Cu(H₂O)₄+ + NH₂OH = Cu(NH₂OH)(H₂O)₃+ + H₂O (aqueous), ligand, in any protonation state: hydroxylamine
functional: ωB97M-V/SMD//B3LYP-D4 with 12 explicit outer waters
remark: this method missed its lab check; the method's mean absolute error on like measurements is 1.8 log units
binding constant expressed as log10 K at 25 °C: 5.3
standard Gibbs free energy of reaction at 25 °C: -30.2 kJ mol⁻¹

tetragonal (P42/nmc) Hf₀.₅Zr₀.₅O₂ doped with 12.5 at.% Ti (cation basis), zero stress, one Hf₁₄Zr₁₄Ti₄O₆₄ special quasirandom structure (SQS)
functional: HSE06
remark: the same calculation in r2SCAN+rVV10 missed its lab check; the tetragonal cell is distorted, and is tetragonal only on average
tr(ε^S)/3 (static, relative): 46.7
minimum principal static dielectric constant (clamped, constant strain): 19.6
intermediate principal low-frequency dielectric constant at constant strain, ionic plus electronic: 45.9
largest principal static dielectric constant at fixed strain: 74.7

gas-phase ligand exchange Mo(N(CH3)2)4 + SiH2Cl2 → Mo(N(CH3)2)3Cl + SiH2ClN(CH3)2
functional: ωB97X-D3(BJ)
distance between the newly bonded Mo and Cl atoms in the first product: 2.31 angstrom
BO_Mayer(Mo–Cl) of the new bond in product 1: 0.95
q_Mo (Hirshfeld, product 1): 0.60 e
interatomic distance R(Si-N) of the newly created bond in the second product: 1.70 angstrom
Si–N Mayer bond order in the second product (new bond): 1.21
Si Hirshfeld charge (product 2): 0.36 e

water attack on cluster-modeled SiGe (Ge(SiH₃)(OH)₂-SiH₃) with Ge-Si bond rupture in aqueous solution, microsolvated by 3 additional waters, in pure water, associative channel
functional: PBE0-D3(BJ)/SMD//B3LYP-D4
remark: this method missed its lab check; the change with temperature is unreliable; ωB97M-V's barriers for Ge and SiGe are far above those from measured etch rates
decadic logarithm of the Eyring–Polanyi rate per bond in s⁻¹ at 80 °C in neat water: -11.0
decadic logarithm of the Eyring–Polanyi rate per bond in s⁻¹ at 160 °C in neat water: -8.2